{"compound": "C on Ga's site with added H near the interface of Al2O3 on GaN(0001)", "system": "interface 1 (Al₂O₃ on Ga-polar GaN(0001)), 1.3 Å into the GaN", "method": "r2SCAN", "remark": "one site in one model; includes a wider rearrangement of the stack; the passivant doesn't stay bonded at the defect; not checked against measurements", "energy required to remove the H atom to a free neutral atom at fixed defect charge -2 [eV]": 4.08}